A C–Y defect pair (C_Al–Y_Al) in sapphire (Al2O3) (charge 0, spin 1/2, about C1 symmetry, nucleus: Y with 7 O at 1.98 to 2.98 Å, part of the defect, 3.19 Å from the atom with the most spin) was studied in HSE06 (remark: the isotropic part lacks core polarization), where its ⁸⁹Y isotropic hyperfine coupling constant equals -8.41 MHz and its Y-89 axial HFCC b (A∥ = a_iso + 2b) equals -0.68 MHz.

Gd on the Be site in α-BeO (Δμi = 0 for all elements, relative to the elemental phases) was studied in r2SCAN with HSE06 band edges (remark: the guest's 4f shell is frozen; not checked against measurements), where its defect formation energy with EF halfway between the VBM and CBM equals 4.40 eV and its stable charge state q at midgap EF equals 1 e.

Within r2SCAN with half a core hole, an O atom (neighbours Ga at 1.86 Å (which has 5 O), Ga at 2.05 Å (5 O), In at 2.13 Å (5 O); 1.92 Å from the defect) at an O vacancy (charge +2; the missing O was bonded to 3 Ga; nearest metals Ga at 1.8 Å, Ga at 2.1 Å, Ga at 2.3 Å, In at 2.8 Å and Ga at 3.3 Å) in In-Ga-Zn oxide (amorphous, 1:4:1 metal atomic ratio) (1 eV smearing, energy calibration from the experimental ZnO peak position) (remark: such values missed their lab check; a learned potential made the glass; includes a lasting rearrangement of the glass) is found to have a photon energy at which the O K-edge absorption cross section first reaches 0.25 Mb of 531.63 eV, an O K-edge absorption centroid position in the 528–548 eV window of 538.80 eV, an O K-edge XAS peak position (1st of 3 peaks) of 535.1 eV, an E_peak (O K-edge XAS, 2nd of 3 peaks) of 539.0 eV and an E_peak (O K-edge absorption, peak 3 of 3) of 547.0 eV.

Within HSE06//r2SCAN+rVV10, Cl adatom on adsorbate-free, siloxane-terminated α-quartz SiO2(0001), single-adatom limit (remark: the same calculation in r2SCAN+rVV10 missed its lab check on barriers) is found to have an adatom migration barrier for hopping in the most favorable direction of 0.029 eV and an activation energy for adatom hopping in the second easiest direction of 0.032 eV.

Mg-Sn co-doped wurtzite AlN with 8.33% Mg and 8.33% Sn on the cation sites (no applied stress, one quasirandom Al40Mg4Sn4N48 supercell, lowest-energy route found for polarity inversion of 48 f.u., path unconstrained) was studied in r2SCAN (remark: not checked against measurements), where its ferroelectric switching energy barrier equals 83.2 meV per formula unit.

Within BEEF-vdW on rev-vdW-DF2 geometries, an ordered monolayer of the aminosilane C15H33NSi (O-H* + R-SiMe2(NMe2) → O-SiMe2R* + HNMe2, R = undec-10-enyl) on 4H-SiC (0001) bearing a single OH on each uppermost Si atom (1-molecule cell, 2.04 molecules/nm²) (remark: not checked against measurements; on the hexagonally stacked one of this polytype's two terraces; the reference surface relaxed to a lower form) is found to have a ΔE_rxn per molecule (vs uncoated surface + gas, negative if favourable) of -0.64 eV.

B_i migration in zinc-blende ZnS [F-43m] (path: the lowest for long-range travel, charge -1) was studied in r2SCAN (remark: a rival form or path lies close; not checked against measurements), where its diffusion barrier at -1.5% volume change under isotropic (hydrostatic) strain equals 0.678 eV, its diffusion barrier at +1.5% volume change under isotropic (hydrostatic) strain equals 0.697 eV, its diffusion barrier with -2% equibiaxial strain applied in the (001) plane (most favourable orientation) equals 0.577 eV, its diffusion barrier with +2% equibiaxial strain applied in the (001) plane (most favourable orientation) equals 0.597 eV, its activation energy for migration in the most favorable orientation, uniaxially stressed along [110] to -1% strain equals 0.643 eV and its activation energy for migration in the most favorable orientation, uniaxially stressed along [110] to +1% strain equals 0.632 eV.

A C atom (in C7H6O; bonded to H and 2 C; one of 5 alike) of reacted benzaldehyde (inserted into a surface Si-Si bond) on Si(100)-(2×1) with one OH and one H coadsorbed on each dimer in a non-alternating arrangement along the row (surface coverage 0.85 nm⁻²) was studied in HSE06 ΔSCF on r2SCAN+rVV10 geometries (remark: not checked against measurements; the surface is metastable, as it has a lower form; other products may be lower), where its core-level C 1s binding-energy shift (relative to C bonded to H and 2 C in gaseous benzaldehyde, a mean over 5 such atoms) equals -1.72 eV.

SiH4* + F* → SiH3* + HF* on Si-terminated tetragonal MoSi2(112) at a precoverage of 9.7 F/nm² (supercell area of 1.24 nm²) was studied in RPBE//rev-vdW-DF2 (remark: not checked against measurements; the surface itself rearranges; may include a further rebuilding of the surface), where its reaction energy for separately adsorbed reactants and products equals 0.69 eV.

Within r2SCAN on r2SCAN+rVV10 geometries, a free-standing (101) film of 8 cation layers cut from polar orthorhombic (Pca21) Hf0.5Zr0.5O2 (polar axis c, Hf and Zr in alternate planes, at -3% biaxial strain, bare) (remark: not checked against measurements; it may have no barrier to the lower form; only metastable) is found to have a vacuum level of the positively polarized surface relative to the negatively polarized surface of -2.50 eV.

Within r2SCAN on r2SCAN+rVV10 geometries, a C atom (bonded to 3 H and C; 2.0 Å above the adsorbate-free surface's top heavy atom; one of 2 alike) of intact adsorbed AlEt3 on clean β-Si3N4(0001) surface (surface coverage 0.67 nm⁻²) (remark: the surface is metastable, as it has a lower form; at best metastable, as a reacted form is lower) is found to have an atoms-in-molecules (AIM) charge on C in the ground state of -0.03 e, a C Bader charge (core-hole state, incl. hole charge) of -1.08 e, a Bader electrons gained by the adsorbate upon core-hole creation (overestimates the charge transfer) of 0.19 and a max–min spread in initial-state C 1s chemical shifts among like atoms of 0.39 eV.

Within optB88-vdW//rev-vdW-DF2, the reaction CH3OH* → CH3* + OH* on Ir(111) precovered with 1.9 (MeCp) per nm² (supercell area of 1.61 nm²) (remark: not checked against measurements) is found to have a reaction energy for separately adsorbed reactants and products of -0.30 eV.

hcp Ru (20-21)[1-210] symmetric tilt grain boundary containing In (solute on the Ru site 1.2 Å away from the interface plane, boundary area of 0.72 nm² per solute atom) was studied in r2SCAN (remark: this method missed its lab check), where its solute binding energy relative to a substitutional site in bulk Ru, negative if bound equals -0.20 eV.

Within HSE06, Sc on Ga's site next to interstitial N in wurtzite GaN [P63mc] (net spin 1 μB at charge +2 and 2 μB at charge +1) (remark: the carrier changes its orbital on the way; such barriers missed their lab check, and real ones can be far lower) is found to have a Marcus-theory energy barrier to hole capture, initial charge +1 of 0.12 eV.

Within HSE06 on r2SCAN+rVV10 geometries, magnesium-doped BeO, hexagonal BN-like polymorph with planarity enforced, 16.7% cation-site doping (stress-free, Be40Mg8O48 SQS supercell, one configuration) (remark: not checked against measurements) is found to have a ΔE vs. wurtzite (B4) of 237.1 meV per formula unit.

The reaction Sn* + 4 F* + HBr(g) → Sn vacancy + SnF3Br(g) + HF(g) at a top Sn atom (originally bonded to 6 F) on (001) SnF4 surface (1.65 nm² supercell) was studied in r2SCAN+rVV10 (remark: this method missed its lab check on which materials etch), where its ΔE_rxn per atom removed (overall reaction) equals 3.95 eV.

a dangling bond on twofold Al-coordinated O with H added near the interface between amorphous Al2O3 and a WSe2 monolayer (distance from interface 1 into the amorphous Al2O3: 1.5 Å) was studied in HSE06+D3(BJ) (remark: one site in one model; includes a wider rearrangement of the stack; a lower structure may be missing; not checked against measurements), where its binding energy with respect to atomic H (positive = exothermic binding), q = 0 → 0 equals 5.32 eV.

Within binary-encounter-Bethe (BEB) theory on G0W0 levels//ωB97X-D3(BJ), gaseous Ru(CO)2(PF3) (name: dicarbonyl(trifluorophosphine)ruthenium) (remark: not checked against measurements) is found to have a total electron-impact ionization cross section at the peak of 18.5 Å² and an incident electron energy at maximum ionization cross section of 92 eV.

An O atom (in C5MoO5; bonded to C, and to Co of the surface; one of 2 alike) of the adsorbed product of the step Mo(CO)6 → Mo(CO)5* + CO* on uncovered (0001) face of cobalt (surface coverage 1.19 nm⁻²) was studied in r2SCAN on r2SCAN+rVV10 geometries (remark: the product may have lower forms), where its atoms-in-molecules (AIM) charge on O in the ground state equals -1.14 e, its O Bader charge (core-hole state, incl. hole charge) equals -0.77 e, its Bader electrons gained by the adsorbate upon core-hole creation (overestimates the charge transfer) equals 0.89 and its max–min spread in initial-state O 1s chemical shifts among like atoms equals 0.31 eV.

Within r2SCAN, amorphous indium tin zinc oxide (In:Sn:Zn = 3:1:2 in atomic ratio) with interstitial hydrogen (charge -1, hydroxyl O bonded to In at 2.12, 2.26 and 2.53 Å, next O at 2.14 Å from H) (remark: a learned potential made the glass; this method's wavenumbers just missed their lab check) is found to have an O-H stretching vibration wavenumber without anharmonic correction of 3606 cm^-1, a R_O-H of 0.972 Å and a net Bader charge of H of 0.57 e.

a Si dangling bond (backed by three O) with added SH near the interface of SiO2 on Si0.75Ge0.25(110) strained to Si (distance from interface 2 into the amorphous SiO2: 4.3 Å) was studied in HISS (remark: one site in one model; the site was built around H, so may be tight; a lower structure may be missing; not checked against measurements), where its passivation reaction energy (negative if exothermic) exchanging atoms with orthorhombic S8 and H2 molecules (Fermi level at mid-gap of Si0.75Ge0.25) equals -2.30 eV and its energy of passivation by H2S with release of 1/2 H2 (exothermic if negative), Fermi level at mid-gap of Si0.75Ge0.25 equals -1.80 eV.

Within HSE06 on r2SCAN geometries, an O atom (neighbours Ga at 1.92 Å (which has 4 O), Ga at 1.94 Å (4 O), Zn at 2.01 Å (3 O), Zn at 2.07 Å (4 O); 3.51 Å from the defect) at an O vacancy holding one H (charge +1; as H on metal; the missing O was bonded to 1 Ga and 3 Zn; nearest metals Zn at 1.9 Å, Zn at 1.9 Å, Ga at 2.4 Å, Zn at 3.0 Å and Ga at 3.4 Å) in In-Ga-Zn oxide (amorphous, 1:3:2 metal atomic ratio) (remark: such values missed their lab check; a learned potential made the glass) is found to have a ¹⁷O quadrupole coupling C_Q (eQV_zz/h) of 2.71 MHz and an EFG asymmetry parameter η of 0.67.

A Mn interstitial in AlGa3P4 [P-43m] (ordered alloy, elemental reference states for all atomic chemical potentials) was studied in r2SCAN with HSE06 band edges (remark: a lower state may be missing; not checked against measurements), where its defect formation energy with EF halfway between the VBM and CBM equals 1.85 eV and its stable charge state q at midgap EF equals 2 e.

Fluorine trapped by the zirconium vacancy in ZrSi2 [Cmcm] (1 Si around F, host Si atoms off their lattice positions, vacancy creation counted, HF precursor with H2 by-product, pure Zr reference) was studied in RPBE on rescaled r2SCAN geometries (remark: not checked against measurements), where its E_sol (no ZPE) equals 4.41 eV and its heat of solution with the ZPE correction calculated in r2SCAN equals 4.36 eV.

Interstitial Pt in zinc-blende AlP [F-43m] was studied in DD-RSH-CAM (remark: a lower state may be missing; spin-orbit coupling matters here, and is left out; less sure for a partly filled d or f shell; this method missed its lab check), where its (+/0) donor level above the valence band equals 0.61 eV and its (+/0) donor level below the conduction band equals 1.88 eV.

Within r2SCAN+rVV10, P21/c-phase Hf0.5Zr0.5O2 with an uncompensated oxygen-vacancy concentration of 3.12% of oxygen sites (coherent with the (001) plane of the polar phase at -2% biaxial strain, in its own most stable orientation, one SQS supercell (Hf16Zr16O62)) is found to have an effective coordination number (ECN) of Hf of 6.7, a mean interatomic distance from Hf to its bonded neighbors of 2.110 Å, an effective coordination number (ECN) of Zr of 6.2, a mean interatomic distance from Zr to its bonded neighbors of 2.119 Å, an effective coordination number (ECN) of O of 3.4 and a mean interatomic distance from O to its bonded neighbors of 2.114 Å.

Within HSE06, Ce on the Ge site in zinc-blende GeSi [F-43m] is found to have a nearest-neighbour Ce–Si distance, charge state 0 of 2.78 Å and a distance of the Ce atom from the lattice site, charge 0 of 1.20 Å.

Mn-segregated Ru(0001)/α-quartz SiO2(0001) coincidence interface, O-terminated (one solute per 0.82 nm² of interface, lattice-matched at 13:4 surface cells with a 13.9° twist, mismatch strain of -0.9% and -0.9% taken up by SiO2) was studied in r2SCAN (remark: this method missed its lab check; an idealized interface, with no sites tried inside the SiO2; the fracture surfaces are metastable; the bare oxygen-rich face may have a lower form), where its Rice-Wang strengthening energy per solute atom (positive = strengthening, negative = embrittling), solute remaining on the Ru surface equals 1.13 eV and its change in ideal work of separation per area, solute remaining on the Ru surface equals 0.22 J/m^2.

The etch step (*Ge)2GeCl2 + HF(g) → (*Ge)GeCl2F + *GeH (HF breaking the Ge-Ge back bond; once the site has reacted with 1 Cl2) on Cl-Ge(100) surface (2×1, 1 Cl on each dimer atom) (cell area 1.28 nm²) was studied in r2SCAN+rVV10 (remark: includes the strain of a crowded layer; its k-points omit Γ, so the gap may be too wide), where its highest occupied level of the slab relative to the vacuum level before reaction equals -6.42 eV and its lowest unoccupied orbital energy of the initial slab on the absolute vacuum scale equals -5.13 eV.

Within DD-PBE0 on HSE06 geometries, Pt on the Ga site in GaAs (charge 0, spin 3/2, about Td symmetry, nucleus: Ga with 4 As at 2.45 to 2.46 Å, 6.92 Å from the atom with the most spin, mean of 12 alike) (remark: the ground state is unsure) is found to have a net unpaired spin inside the atomic Voronoi polyhedron of 0.002 electrons.

An F atom (bonded to Mo, and to Ti of the surface; F-Mo 2.06 Å, F-surface Ti 2.07 Å) of intact adsorbed MoF6 on hydroxylated anatase TiO2(001), with 4.7 terminal OH per nm² (coverage 0.78 per nm²) was studied in r2SCAN ΔSCF on r2SCAN+rVV10 geometries (remark: not checked against measurements; the real surface's full reconstruction is left out; at best metastable, as a reacted form is lower), where its F 1s core-level shift (CLS) from the line of F bound to Mo in gas-phase MoF6 equals -2.56 eV, its F 1s binding-energy shift excluding final-state relaxation, relative to F bound to Mo in gaseous MoF6 equals -1.25 eV and its final-state contribution to the F 1s core-level shift relative to F bonded to Mo in gas-phase MoF6 equals -1.31 eV.

Within ωB97M-V//ωB97X-D3(BJ), the gas-phase reaction Al(CH3CH(CH3)O)(CH3)2 + Si(NH2)(OSiH3)3 → Al(CH3CH(CH3)O)(CH3)(NH2) + Si(CH3)(OSiH3)3 (second reactant: a molecular model of an amino group on oxide; surface modeled: silicon oxynitride) is found to have an Eckart tunneling correction factor for the highest transition state at 100 °C of 1, an Eckart tunneling correction factor for the highest transition state at 200 °C of 1, an Eckart tunneling correction factor for the highest transition state at 300 °C of 1 and an Eckart tunneling correction factor for the highest transition state at 400 °C of 1.